{"formula": "TiSi2", "sg": "Cmcm", "case": "indium atom occupying a silicon lattice site, the lowest of the inequivalent sites, rich limits set by the pure elements or spontaneous vacancies, ignoring other compounds", "xc": "RPBE on r2SCAN geometries", "remark": "not checked against measurements", "solution energy of In under Ti-rich conditions, relative to bulk In [eV]": 0.70, "solution energy of In under Si-rich conditions, relative to bulk In [eV]": 1.39}
{"formula": "monoclinic ZrO2", "case": "carbon interstitial, net spin 1 μB at charge -3 and 0 μB at charge -4, in a metastable form at charge -3", "xc": "HISS + one-dimensional multiphonon theory with HSE06 coupling", "remark": "one charge is never the lowest (negative U); the same atoms are lower as another defect; the repulsion is overstated; depends on where the coupling is taken; such values missed their lab check badly, and real capture can be far faster", "electron trapping cross-section at 300 K, direct multiphonon mechanism, trap charge -3 before capture [cm²]": 1.8e-20}
{"formula": "amorphous Ga-Zn-O with Ga:Zn = 1:2", "case": "Zn atom (with a share of the trapped electrons; neighbours O at 1.98, 2.12 and 2.34 Å; nearest metal Zn at 2.40 Å; 3.78 Å from the defect) at interstitial H (charge -1; as a hydroxyl; nearest metals Ga at 2.4 Å, Ga at 2.5 Å, Zn at 2.8 Å, Ga at 2.8 Å and Zn at 3.3 Å)", "xc": "LAK ΔSCF on r2SCAN geometries", "remark": "not checked against measurements; a learned potential made the glass; it may ionize in a larger cell; metals trap two of the electrons, and in HSE06 such forms are almost never as stable as charge +1; includes a lasting rearrangement of the glass; without the cell's charged background, about 0.2 eV higher per unit of positive charge", "ΔBE(Zn 2p) relative to the Zn mean in the defect-free film [eV]": -0.34}
{"formula": "clean Ge(100)-p(2×2) surface with asymmetric dimers", "case": "Sn atom (bonded to 4 N) of intact adsorbed Sn(NMe2)4, coverage 0.78 per nm²", "xc": "PBEsol ΔSCF on r2SCAN+rVV10 geometries", "remark": "not checked against measurements; at best metastable, as a reacted form is lower; less sure, as electrons probably drifted into a level that the hole pulls down", "core-level Sn 3d5/2 binding-energy shift relative to Sn bonded to 4 N in gaseous Sn(NMe2)4 [eV]": -0.61}
{"formula": "amorphous In-Ga-Zn-O (In:Ga:Zn = 3:2:1)", "case": "O atom (bonded to 2 Ga and 1 Zn; 3.52 Å from the defect) at interstitial H (charge +1; as a hydroxyl; nearest metals Ga at 2.4 Å, Zn at 2.5 Å, Ga at 2.8 Å, Zn at 2.9 Å and Ga at 3.1 Å)", "xc": "HSE06 on r2SCAN geometries", "remark": "such values missed their lab check; a learned potential made the glass", "¹⁷O NMR quadrupolar coupling parameter C_Q [MHz]": 5.91}
{"formula": "amorphous phase of GeSe", "case": "reaction Ge-Ge + HCl → Ge-Cl + H-Ge of one molecule with one Ge-Ge bond, mean over 3 typical bonds", "xc": "rev-vdW-DF2 on r2SCAN+rVV10 geometries", "remark": "barely checked against measurements; a learned potential made the glass; probably about 0.2 eV too low, to judge by coupled cluster on molecules; many such bonds gave no path; at some sites a higher saddle may lie on the way", "TS energy (relative to the isolated molecule and bare glass) [eV]": 1.50, "activation energy relative to the molecule's lowest-energy state next to the bond [eV]": 1.24}
{"formula": "wurtzite GaN", "sg": "P63mc", "case": "Ta on Ga's site, charge +1, spin 1/2, about Cs symmetry, nucleus: Ga with 4 N at 1.94 to 1.98 Å, 3.28 Å from the atom with the most spin, mean of 2 alike", "xc": "r2SCAN on HSE06 geometries", "e²qQ/h for ⁶⁹Ga [MHz]": 11.7, "integrated spin magnetization in the atom's Voronoi volume [electrons]": 0.008}
{"formula": "reaction MoCp2Cl2* → MoCpCl2* + (Cp)* on Mo(110) precovered with 3.4 C2H5 per nm²", "case": "1.75 nm² cell", "xc": "harmonic transition-state theory on r2SCAN+rVV10//rev-vdW-DF2", "remark": "the same calculation in rev-vdW-DF2 missed its lab check on clean surfaces' barriers; any barrier to entering the layer is left out; only an estimate, as no saddle converged; may be too fast, as any rise to the separated fragments isn't counted", "log10 of the reactive sticking coefficient at 300 °C, neglecting site blocking by the layer": 0.0}
{"formula": "one Ca atom on free-standing monolayer 1H-WSe2 with a vacancy of one W and three of its Se neighbours (cut from the upper face)", "case": "at the transition state for passing through", "xc": "r2SCAN+rVV10", "height above the mid-plane of the sheet [Å]": -0.70, "Bader effective charge of Ca, positive for electron loss [e]": 1.38, "Hirshfeld atomic spin moment, Ca [μ_B]": 0.00, "net spin magnetization [μ_B]": 0.0, "shortest calcium–selenium distance [Å]": 2.71, "shortest calcium–tungsten distance [Å]": 3.17}
{"formula": "amorphous In-Ga-Zn oxide (In:Ga:Zn = 2:3:1)", "case": "O atom (bonded to 2 In and 1 Ga; 3.62 Å from the defect) at interstitial H (charge -1; as a hydroxyl; nearest metals Zn at 2.3 Å, Zn at 2.4 Å, Ga at 2.5 Å, Ga at 2.6 Å and Zn at 2.7 Å)", "xc": "LAK on r2SCAN geometries", "remark": "such values missed their lab check; a learned potential made the glass; metals trap two of the electrons, and in HSE06 such forms are almost never as stable as charge +1", "¹⁷O NMR quadrupolar coupling parameter C_Q [MHz]": 5.06}
{"formula": "CH2C* → CHC* + H* on the Mo/Si-terminated (110) surface of tetragonal MoSi2", "xc": "harmonic transition-state theory on optB88-vdW//rev-vdW-DF2", "remark": "the same calculation in rev-vdW-DF2 missed its lab check on barriers; a much lower path may exist", "decadic logarithm of the forward rate coefficient in s⁻¹ at 200 °C": -3.3, "decadic logarithm of the forward rate coefficient in s⁻¹ at 300 °C": -0.4, "decadic logarithm of the forward rate coefficient in s⁻¹ at 400 °C": 1.6, "log10 of the backward rate constant in site⁻¹ s⁻¹ at 300 °C and unit coverages": 6.3}
{"formula": "AlN(10-10) surface with each top-layer Al capped by one OH and each top-layer N by one H", "case": "band of the bend of OH bonded to Al (mixed with the Al-O stretch of OH bonded to Al; the higher in wavenumber of 2 such; one mode per cell) at the reacting site after the step O-H* + MoO2Cl2 → O-MoO2Cl* + HCl, 0.9 nm² cell", "xc": "PBEsol", "remark": "the product may have lower forms", "ω_harm [1/cm]": 793}